amorphous In-Ga-Zn oxide (In:Ga:Zn = 2:1:2), H atom (neighbours Zn at 1.74 Å (which has 4 O), Zn at 1.95 Å (4 O); nearest O at 2.37 and 2.44 Å) with the most spin in its sphere at interstitial H (charge 0; as H on metal; nearest metals Zn at 1.7 Å, Zn at 2.0 Å, In at 3.1 Å, Ga at 3.1 Å and Zn at 3.3 Å) by HSE06 on r2SCAN geometries (remark: a learned potential made the glass; the structure isn't a minimum in HSE06; this form is never the stable one in HSE06) → isotropic ¹H HFCC 842 MHz, ¹H hyperfine coupling tensor principal component (smallest in magnitude) 840 MHz, ¹H hyperfine coupling tensor principal component (intermediate in magnitude) 841 MHz, ¹H hyperfine coupling tensor principal component (largest in magnitude) 844 MHz
amorphous oxide with a metal composition of In:Ga:Zn = 2:1:1, H atom (neighbours Zn at 1.69 Å (which has 4 O), In at 2.07 Å (5 O); nearest O at 2.32 and 2.45 Å) at interstitial H (charge 0; as H on metal; nearest metals Zn at 1.7 Å, In at 2.1 Å, Zn at 2.6 Å, In at 2.8 Å and In at 3.0 Å) by LAK on r2SCAN geometries (remark: a learned potential made the glass; the structure isn't a minimum in HSE06; this form is never the stable one in HSE06) → isotropic ¹H HFCC 543 MHz, ¹H hyperfine coupling tensor principal component (smallest in magnitude) 540 MHz, ¹H hyperfine coupling tensor principal component (intermediate in magnitude) 542 MHz, ¹H hyperfine coupling tensor principal component (largest in magnitude) 546 MHz
amorphous oxide with a metal composition of In:Ga:Zn = 5:1:6, H atom (neighbours Zn at 1.70 Å (which has 4 O), In at 2.28 Å (4 O); nearest O at 2.39 and 2.46 Å) with the most spin in its sphere at interstitial H (charge 0; as H on metal; nearest metals Zn at 1.7 Å, In at 2.3 Å, In at 2.5 Å, In at 3.1 Å and Zn at 3.2 Å) by LAK on r2SCAN geometries (remark: a learned potential made the glass; the structure isn't a minimum in HSE06; this form is never the stable one in HSE06) → isotropic ¹H HFCC 730 MHz, ¹H hyperfine coupling tensor principal component (smallest in magnitude) 728 MHz, ¹H hyperfine coupling tensor principal component (intermediate in magnitude) 729 MHz, ¹H hyperfine coupling tensor principal component (largest in magnitude) 732 MHz
reduced-density amorphous InGaZnO4 (ρ = 4.75 g cm⁻³), H atom (neighbours Ga at 1.59 Å (which has 3 O), Zn at 2.02 Å (4 O); nearest O at 2.46 and 2.69 Å) at an O vacancy holding one H (charge 0; as H on metal; the missing O was bonded to 2 In, 1 Ga and 1 Zn; nearest metals Zn at 2.0 Å, Ga at 2.2 Å, In at 2.6 Å, In at 2.9 Å and Ga at 3.2 Å) by HSE06 on r2SCAN geometries (remark: not checked against measurements; a learned potential made the glass; this form is never the stable one in HSE06) → isotropic ¹H HFCC 8 MHz, ¹H hyperfine coupling tensor principal component (smallest in magnitude) 7.1 MHz, ¹H hyperfine coupling tensor principal component (intermediate in magnitude) 7.3 MHz, ¹H hyperfine coupling tensor principal component (largest in magnitude) 9.8 MHz
amorphous Ga-Zn mixed oxide with a molar Ga-to-Zn ratio of 1:2, H atom (neighbours Ga at 1.55 Å (which has 3 O); nearest O at 2.65 and 2.82 Å) at an O vacancy holding one H (charge 0; as H on metal; the missing O was bonded to 3 Ga; nearest metals Ga at 1.7 Å, Ga at 1.9 Å, Ga at 2.1 Å, Zn at 2.6 Å and Zn at 3.4 Å) by HSE06 on r2SCAN geometries (remark: not checked against measurements; a learned potential made the glass; it may ionize in a larger cell; this form is never the stable one in HSE06) → isotropic ¹H HFCC 49.6 MHz, ¹H hyperfine coupling tensor principal component (smallest in magnitude) 46.2 MHz, ¹H hyperfine coupling tensor principal component (intermediate in magnitude) 47.4 MHz, ¹H hyperfine coupling tensor principal component (largest in magnitude) 55.2 MHz
amorphous oxide with a metal composition of In:Ga:Zn = 3:2:1, H atom (neighbours Ga at 1.64 Å (which has 3 O), Zn at 1.80 Å (4 O); nearest O at 2.60 and 2.60 Å) at an O vacancy holding one H (charge 0; as H on metal; the missing O was bonded to 1 In, 1 Ga and 1 Zn; nearest metals Zn at 1.9 Å, Ga at 1.9 Å, In at 2.2 Å, Ga at 3.3 Å and Ga at 3.8 Å) by LAK on r2SCAN geometries (remark: not checked against measurements; a learned potential made the glass; this form is never the stable one in HSE06) → isotropic ¹H HFCC 38.1 MHz, ¹H hyperfine coupling tensor principal component (smallest in magnitude) 36.3 MHz, ¹H hyperfine coupling tensor principal component (intermediate in magnitude) 36.5 MHz, ¹H hyperfine coupling tensor principal component (largest in magnitude) 41.5 MHz
amorphous In-Ga oxide (In:Ga = 2:1), H atom (neighbours In at 1.88 Å (which has 5 O), In at 1.93 Å (5 O); nearest O at 2.80 and 2.83 Å) at an O vacancy holding one H (charge 0; as H on metal; the missing O was bonded to 2 In and 1 Ga; nearest metals In at 1.9 Å, In at 2.0 Å, Ga at 2.7 Å, In at 3.4 Å and In at 3.6 Å) by HSE06 on r2SCAN geometries (remark: not checked against measurements; a learned potential made the glass; it may ionize in a larger cell; this form is never the stable one in HSE06) → isotropic ¹H HFCC 19.5 MHz, ¹H hyperfine coupling tensor principal component (smallest in magnitude) 16.9 MHz, ¹H hyperfine coupling tensor principal component (intermediate in magnitude) 17.2 MHz, ¹H hyperfine coupling tensor principal component (largest in magnitude) 24.4 MHz
amorphous Ga-Zn mixed oxide with a molar Ga-to-Zn ratio of 2:1, H atom (neighbours Ga at 1.73 Å (which has 3 O), Zn at 1.83 Å (3 O), Ga at 2.13 Å (4 O); nearest O at 2.46 and 2.62 Å; H at 1.77 Å) at an O vacancy holding two H (charge +1; as two H on metals; the missing O was bonded to 2 Ga and 1 Zn; nearest metals Zn at 1.8 Å, Ga at 1.9 Å, Ga at 2.2 Å, Ga at 3.0 Å and Ga at 3.3 Å) by HSE06 on r2SCAN geometries (remark: a learned potential made the glass; the structure isn't a minimum in HSE06; this form is never the stable one in HSE06) → isotropic ¹H HFCC 488 MHz, ¹H hyperfine coupling tensor principal component (smallest in magnitude) 482 MHz, ¹H hyperfine coupling tensor principal component (intermediate in magnitude) 483 MHz, ¹H hyperfine coupling tensor principal component (largest in magnitude) 498 MHz
amorphous oxide with a metal composition of In:Ga:Zn = 5:1:3, H atom (neighbours In at 1.84 Å (which has 4 O), In at 1.91 Å (5 O); nearest O at 2.52 and 2.77 Å) at an O vacancy holding one H (charge 0; as H on metal; the missing O was bonded to 2 In, 1 Ga and 1 Zn; nearest metals In at 2.0 Å, In at 2.0 Å, In at 2.6 Å, In at 3.3 Å and Ga at 3.5 Å) by HSE06 on r2SCAN geometries (remark: not checked against measurements; a learned potential made the glass; the structure isn't a minimum in HSE06; it may ionize in a larger cell; this form is never the stable one in HSE06) → isotropic ¹H HFCC 24.2 MHz, ¹H hyperfine coupling tensor principal component (smallest in magnitude) 22.6 MHz, ¹H hyperfine coupling tensor principal component (intermediate in magnitude) 22.9 MHz, ¹H hyperfine coupling tensor principal component (largest in magnitude) 27.2 MHz
a-Ga2O3, H atom (neighbours Ga at 1.61 Å (which has 4 O), Ga at 1.76 Å (3 O); nearest O at 2.55 and 2.56 Å) at an O vacancy holding one H (charge 0; as H on metal; the missing O was bonded to 3 Ga; nearest metals Ga at 1.7 Å, Ga at 1.8 Å, Ga at 2.1 Å, Ga at 3.4 Å and Ga at 3.4 Å) by r²SCAN (remark: not checked against measurements; a learned potential made the glass; this form is never the stable one in HSE06) → isotropic ¹H HFCC 124 MHz, ¹H hyperfine coupling tensor principal component (smallest in magnitude) 116 MHz, ¹H hyperfine coupling tensor principal component (intermediate in magnitude) 119 MHz, ¹H hyperfine coupling tensor principal component (largest in magnitude) 137 MHz
amorphous oxide with a metal composition of In:Ga:Zn = 1:2:1, H atom (neighbours Zn at 1.78 Å (which has 4 O), Ga at 2.19 Å (5 O); nearest O at 2.11 and 2.59 Å) with the most spin in its sphere at interstitial H (charge 0; as H on metal; nearest metals Zn at 1.8 Å, Ga at 2.2 Å, In at 3.2 Å, In at 3.3 Å and Ga at 3.3 Å) by LAK on r2SCAN geometries (remark: a learned potential made the glass; the structure isn't a minimum in HSE06; this form is never the stable one in HSE06) → isotropic ¹H HFCC 975 MHz, ¹H hyperfine coupling tensor principal component (smallest in magnitude) 972 MHz, ¹H hyperfine coupling tensor principal component (intermediate in magnitude) 976 MHz, ¹H hyperfine coupling tensor principal component (largest in magnitude) 978 MHz
amorphous In-Zn mixed oxide with a molar In-to-Zn ratio of 1:2, H that isn't a hydroxyl's at an O vacancy holding one H (charge 0; with one electron trapped on metals) by LAK on r2SCAN geometries (remark: not checked against measurements; a learned potential made the glass; such forms are almost never the stable ones; most sites may ionize in a larger cell) → average isotropic ¹H hyperfine coupling constant over 5 sites 13 MHz, min a_iso(¹H) over 5 sites 9 MHz, max. a_iso(¹H) over 5 sites 27 MHz, site-to-site variation in the isotropic ¹H hyperfine coupling (1σ, 5 sites) 8.00 MHz
amorphous Ga-Zn mixed oxide with a molar Ga-to-Zn ratio of 1:5, H atom (neighbours Zn at 1.72 Å (which has 3 O); nearest O at 2.41 and 2.43 Å) with the most spin in its sphere at an O vacancy holding two H (charge +1; as two H on metals; the missing O was bonded to 2 Ga and 1 Zn; nearest metals Ga at 1.7 Å, Zn at 1.8 Å, Ga at 2.9 Å, Zn at 3.5 Å and Zn at 3.5 Å) by HSE06 on r2SCAN geometries (remark: a learned potential made the glass; this form is never the stable one in HSE06) → isotropic ¹H HFCC 945 MHz, ¹H hyperfine coupling tensor principal component (smallest in magnitude) 944 MHz, ¹H hyperfine coupling tensor principal component (intermediate in magnitude) 944 MHz, ¹H hyperfine coupling tensor principal component (largest in magnitude) 947 MHz
amorphous oxide with a metal composition of In:Ga:Zn = 1:3:6, H atom (neighbours Zn at 1.66 Å (which has 3 O), Zn at 1.73 Å (3 O); nearest O at 2.52 and 2.53 Å) at interstitial H (charge 0; as H on metal; nearest metals Zn at 1.7 Å, Zn at 1.7 Å, Zn at 2.8 Å, Zn at 3.0 Å and Zn at 3.1 Å) by HSE06 on r2SCAN geometries (remark: a learned potential made the glass; the structure isn't a minimum in HSE06; this form is never the stable one in HSE06) → isotropic ¹H HFCC 522 MHz, ¹H hyperfine coupling tensor principal component (smallest in magnitude) 521 MHz, ¹H hyperfine coupling tensor principal component (intermediate in magnitude) 521 MHz, ¹H hyperfine coupling tensor principal component (largest in magnitude) 524 MHz
amorphous oxide with a metal composition of In:Ga:Zn = 3:1:1, H atom (neighbours In at 1.84 Å (which has 5 O), In at 1.96 Å (4 O); nearest O at 2.79 and 2.80 Å) at an O vacancy holding one H (charge 0; as H on metal; the missing O was bonded to 3 In; nearest metals In at 2.0 Å, In at 2.1 Å, In at 2.1 Å, Ga at 3.5 Å and In at 3.8 Å) by r²SCAN (remark: not checked against measurements; a learned potential made the glass; it may ionize in a larger cell; this form is never the stable one in HSE06) → isotropic ¹H HFCC 102 MHz, ¹H hyperfine coupling tensor principal component (smallest in magnitude) 99.0 MHz, ¹H hyperfine coupling tensor principal component (intermediate in magnitude) 101 MHz, ¹H hyperfine coupling tensor principal component (largest in magnitude) 106 MHz
amorphous In-Zn oxide (In:Zn = 1:3), H atom (neighbours Zn at 1.73 Å (which has 4 O), Zn at 2.13 Å (5 O); nearest O at 2.12 and 2.66 Å) with the most spin in its sphere at interstitial H (charge 0; as H on metal; nearest metals Zn at 1.7 Å, Zn at 2.1 Å, Zn at 2.8 Å, Zn at 3.0 Å and Zn at 3.1 Å) by HSE06 on r2SCAN geometries (remark: a learned potential made the glass; the structure isn't a minimum in HSE06; this form is never the stable one in HSE06) → isotropic ¹H HFCC 972 MHz, ¹H hyperfine coupling tensor principal component (smallest in magnitude) 970 MHz, ¹H hyperfine coupling tensor principal component (intermediate in magnitude) 972 MHz, ¹H hyperfine coupling tensor principal component (largest in magnitude) 974 MHz
amorphous Ga-Zn mixed oxide with a molar Ga-to-Zn ratio of 5:1, H atom (neighbours Zn at 1.64 Å (which has 3 O); nearest O at 2.26 and 2.38 Å; H at 2.12 Å) with the most spin in its sphere at an O vacancy holding two H (charge +1; as two H on metals; the missing O was bonded to 2 Ga and 2 Zn; nearest metals Ga at 2.0 Å, Zn at 2.0 Å, Zn at 2.3 Å, Ga at 2.4 Å and Ga at 3.3 Å) by LAK on r2SCAN geometries (remark: a learned potential made the glass; this form is never the stable one in HSE06) → isotropic ¹H HFCC 802 MHz, ¹H hyperfine coupling tensor principal component (smallest in magnitude) 799 MHz, ¹H hyperfine coupling tensor principal component (intermediate in magnitude) 802 MHz, ¹H hyperfine coupling tensor principal component (largest in magnitude) 804 MHz
amorphous In-Zn mixed oxide with a molar In-to-Zn ratio of 2:1, H that isn't a hydroxyl's at interstitial H (charge 0; with a neutral H atom or a hole on O) by HSE06 on r2SCAN geometries (remark: a learned potential made the glass; such forms are almost never the stable ones; most sites ionize in HSE06) → average isotropic ¹H hyperfine coupling constant over 4 sites 928 MHz, min a_iso(¹H) over 4 sites 869 MHz, max. a_iso(¹H) over 4 sites 1020 MHz, site-to-site variation in the isotropic ¹H hyperfine coupling (1σ, 4 sites) 64 MHz
amorphous In-Ga-Zn oxide (In:Ga:Zn = 1:1:2), H atom (neighbours Ga at 1.61 Å (which has 3 O); nearest O at 2.63 and 2.90 Å) at an O vacancy holding one H (charge 0; as H on metal; the missing O was bonded to 1 In, 1 Ga and 2 Zn; nearest metals Ga at 1.8 Å, Zn at 2.3 Å, In at 2.5 Å, Zn at 2.5 Å and Ga at 3.4 Å) by LAK on r2SCAN geometries (remark: not checked against measurements; a learned potential made the glass; this form is never the stable one in HSE06) → isotropic ¹H HFCC 36.9 MHz, ¹H hyperfine coupling tensor principal component (smallest in magnitude) 29.5 MHz, ¹H hyperfine coupling tensor principal component (intermediate in magnitude) 30.1 MHz, ¹H hyperfine coupling tensor principal component (largest in magnitude) 51.1 MHz
amorphous In-Ga-Zn oxide (In:Ga:Zn = 3:1:2), H atom (neighbours In at 1.86 Å (which has 4 O), In at 2.01 Å (5 O); nearest O at 2.75 and 2.77 Å) at an O vacancy holding two H (charge +1; as two H on metals; the missing O was bonded to 2 In, 1 Ga and 1 Zn; nearest metals In at 2.1 Å, In at 2.1 Å, Ga at 2.3 Å, Zn at 2.8 Å and Ga at 3.3 Å) by r²SCAN (remark: a learned potential made the glass; this form is never the stable one in HSE06) → isotropic ¹H HFCC 2.6 MHz, ¹H hyperfine coupling tensor principal component (smallest in magnitude) 0.6 MHz, ¹H hyperfine coupling tensor principal component (intermediate in magnitude) 1.1 MHz, ¹H hyperfine coupling tensor principal component (largest in magnitude) 6.1 MHz
amorphous In-Ga-Zn oxide (In:Ga:Zn = 1:3:2), H atom (neighbours Ga at 1.56 Å (which has 3 O), Zn at 1.92 Å (3 O); nearest O at 2.51 and 2.71 Å) at an O vacancy holding two H (charge +1; as two H on metals; the missing O was bonded to 1 In, 1 Ga and 2 Zn; nearest metals Ga at 1.7 Å, Zn at 1.9 Å, Zn at 2.3 Å, In at 2.8 Å and Zn at 3.5 Å) by LAK on r2SCAN geometries (remark: a learned potential made the glass; this form is never the stable one in HSE06) → isotropic ¹H HFCC 51.8 MHz, ¹H hyperfine coupling tensor principal component (smallest in magnitude) 47.9 MHz, ¹H hyperfine coupling tensor principal component (intermediate in magnitude) 50.1 MHz, ¹H hyperfine coupling tensor principal component (largest in magnitude) 57.4 MHz
amorphous In-Ga oxide (In:Ga = 1:5), H atom (neighbours Ga at 1.57 Å (which has 3 O), In at 2.10 Å (5 O); nearest O at 2.56 and 2.56 Å) at an O vacancy holding one H (charge 0; as H on metal; the missing O was bonded to 1 In and 2 Ga; nearest metals Ga at 1.8 Å, In at 2.1 Å, Ga at 2.7 Å, Ga at 3.5 Å and Ga at 3.6 Å) by r²SCAN (remark: not checked against measurements; a learned potential made the glass; it may ionize in a larger cell; this form is never the stable one in HSE06) → isotropic ¹H HFCC 14.9 MHz, ¹H hyperfine coupling tensor principal component (smallest in magnitude) 13.9 MHz, ¹H hyperfine coupling tensor principal component (intermediate in magnitude) 14.2 MHz, ¹H hyperfine coupling tensor principal component (largest in magnitude) 16.6 MHz
amorphous In2O3, H atom (neighbours In at 1.86 Å (which has 5 O), In at 1.93 Å (5 O); nearest O at 2.47 and 2.51 Å) at an O vacancy holding one H (charge 0; as H on metal; the missing O was bonded to 3 In; nearest metals In at 1.6 Å, In at 2.1 Å, In at 2.4 Å, In at 3.1 Å and In at 3.8 Å) by LAK on r2SCAN geometries (remark: not checked against measurements; a learned potential made the glass; this form is never the stable one in HSE06) → isotropic ¹H HFCC 9.7 MHz, ¹H hyperfine coupling tensor principal component (smallest in magnitude) 8.7 MHz, ¹H hyperfine coupling tensor principal component (intermediate in magnitude) 9.0 MHz, ¹H hyperfine coupling tensor principal component (largest in magnitude) 11.4 MHz
amorphous oxide with a metal composition of In:Ga:Zn = 2:3:1, H atom (no metal; nearest O at 2.39 and 2.41 Å; H at 0.748 Å) at an O vacancy holding two H (charge +1; as H2; the missing O was bonded to 1 In, 2 Ga and 1 Zn; nearest metals Ga at 2.1 Å, Ga at 2.3 Å, In at 2.4 Å, Zn at 2.8 Å and Ga at 3.4 Å) by LAK on r2SCAN geometries (remark: not checked against measurements; a learned potential made the glass; this form is never the stable one in HSE06) → isotropic ¹H HFCC 14.6 MHz, ¹H hyperfine coupling tensor principal component (smallest in magnitude) 11.3 MHz, ¹H hyperfine coupling tensor principal component (intermediate in magnitude) 14.2 MHz, ¹H hyperfine coupling tensor principal component (largest in magnitude) 18.4 MHz
amorphous oxide with a metal composition of In:Ga:Zn = 2:1:3, H atom (neighbours Ga at 1.55 Å (which has 3 O), Zn at 1.98 Å (4 O); nearest O at 2.41 and 2.62 Å) at an O vacancy holding one H (charge 0; as H on metal; the missing O was bonded to 2 In, 1 Ga and 1 Zn; nearest metals In at 1.7 Å, In at 1.8 Å, Ga at 2.5 Å, Zn at 2.6 Å and Zn at 3.2 Å) by LAK on r2SCAN geometries (remark: not checked against measurements; a learned potential made the glass; this form is never the stable one in HSE06) → isotropic ¹H HFCC 35 MHz, ¹H hyperfine coupling tensor principal component (smallest in magnitude) 32.7 MHz, ¹H hyperfine coupling tensor principal component (intermediate in magnitude) 33.3 MHz, ¹H hyperfine coupling tensor principal component (largest in magnitude) 39.1 MHz
amorphous oxide with a metal composition of In:Ga:Zn = 10:1:1, H atom (neighbours In at 1.87 Å (which has 5 O), In at 2.14 Å (4 O); nearest O at 2.56 and 2.77 Å) at an O vacancy holding one H (charge 0; as H on metal; the missing O was bonded to 3 In; nearest metals In at 2.1 Å, In at 2.1 Å, In at 3.1 Å, In at 3.7 Å and Ga at 3.7 Å) by LAK on r2SCAN geometries (remark: not checked against measurements; a learned potential made the glass; it may ionize in a larger cell; this form is never the stable one in HSE06) → isotropic ¹H HFCC 10.5 MHz, ¹H hyperfine coupling tensor principal component (smallest in magnitude) 9.8 MHz, ¹H hyperfine coupling tensor principal component (intermediate in magnitude) 10.1 MHz, ¹H hyperfine coupling tensor principal component (largest in magnitude) 11.6 MHz
amorphous In-Ga oxide (In:Ga = 1:2), H atom (neighbours Ga at 1.61 Å (which has 4 O), In at 2.11 Å (3 O); nearest O at 2.44 and 2.56 Å) at an O vacancy holding one H (charge 0; as H on metal; the missing O was bonded to 1 In and 3 Ga; nearest metals Ga at 2.1 Å, In at 2.1 Å, Ga at 2.3 Å, Ga at 2.4 Å and Ga at 3.3 Å) by r²SCAN (remark: not checked against measurements; a learned potential made the glass; this form is never the stable one in HSE06) → isotropic ¹H HFCC 68.3 MHz, ¹H hyperfine coupling tensor principal component (smallest in magnitude) 58.4 MHz, ¹H hyperfine coupling tensor principal component (intermediate in magnitude) 58.8 MHz, ¹H hyperfine coupling tensor principal component (largest in magnitude) 87.8 MHz
amorphous Ga-Zn mixed oxide with a molar Ga-to-Zn ratio of 1:1, H atom (neighbours Ga at 1.57 Å (which has 3 O); nearest O at 2.78 and 2.79 Å) at an O vacancy holding one H (charge 0; as H on metal; the missing O was bonded to 1 Ga and 3 Zn; nearest metals Ga at 1.9 Å, Zn at 2.4 Å, Zn at 2.6 Å, Ga at 2.8 Å and Zn at 2.9 Å) by r²SCAN (remark: not checked against measurements; a learned potential made the glass; this form is never the stable one in HSE06) → isotropic ¹H HFCC 11.1 MHz, ¹H hyperfine coupling tensor principal component (smallest in magnitude) 8.5 MHz, ¹H hyperfine coupling tensor principal component (intermediate in magnitude) 8.7 MHz, ¹H hyperfine coupling tensor principal component (largest in magnitude) 16.1 MHz
amorphous In-Ga-Zn oxide (In:Ga:Zn = 1:4:1), H atom (neighbours Ga at 2.20 Å (which has 3 O); nearest O at 2.68 and 2.76 Å; H at 0.771 Å) at an O vacancy holding two H (charge +1; as H2; the missing O was bonded to 3 Ga; nearest metals Ga at 1.9 Å, Ga at 2.4 Å, Ga at 2.8 Å, Ga at 3.0 Å and Ga at 3.2 Å) by r²SCAN (remark: not checked against measurements; a learned potential made the glass; this form is never the stable one in HSE06) → isotropic ¹H HFCC -49 MHz, ¹H hyperfine coupling tensor principal component (smallest in magnitude) -1.9 MHz, ¹H hyperfine coupling tensor principal component (intermediate in magnitude) -72.3 MHz, ¹H hyperfine coupling tensor principal component (largest in magnitude) -72.7 MHz
amorphous In-Zn mixed oxide with a molar In-to-Zn ratio of 5:1, H atom (neighbours Zn at 1.77 Å (which has 3 O), In at 1.95 Å (5 O); nearest O at 2.74 and 2.82 Å; H at 1.74 Å) at an O vacancy holding two H (charge +1; as two H on metals; the missing O was bonded to 4 In and 1 Zn; nearest metals Zn at 1.9 Å, In at 2.4 Å, In at 2.6 Å, In at 2.8 Å and In at 2.8 Å) by LAK on r2SCAN geometries (remark: a learned potential made the glass; the structure isn't a minimum in HSE06; this form is never the stable one in HSE06) → isotropic ¹H HFCC 407 MHz, ¹H hyperfine coupling tensor principal component (smallest in magnitude) 404 MHz, ¹H hyperfine coupling tensor principal component (intermediate in magnitude) 406 MHz, ¹H hyperfine coupling tensor principal component (largest in magnitude) 412 MHz